Computed values

* bare α-Al2O3 (0001) substrate, F atom (in F3S; bonded to S; F-S 1.56 Å; one of 2 alike) of reacted SF4 (split into F3S (on O) and F (on Al)), coverage 0.73 per nm²: HSE06 ΔSCF on r2SCAN+rVV10 geometries (remark: not checked against measurements; other products may be lower; less sure, as electrons probably drifted into a level that the hole pulls down) F 1s CLS relative to gas-phase SF4 (F bonded to S, averaged over 4 atoms) -0.79 eV
* hydroxylated monoclinic HfO2(-111), with 2.3 terminal OH and 2.3 bridging OH per nm², F atom (bonded to Ti, and to Hf of the surface; one of 2 alike) of intact adsorbed TiF4, coverage 0.76 per nm²: HSE06 ΔSCF on r2SCAN+rVV10 geometries (remark: not checked against measurements) F 1s binding energy minus that of F bonded to Ti in gaseous TiF4 -2.38 eV